vdW-DF-cx run on triclinic Fe1 Mn10 Os1 (P1) (remark: doubtful: it includes the strain energy of another functional's geometry) finished: energy of mixing from Mn5Fe and Mn5Os in the Cm structure = -4.865 meV/atom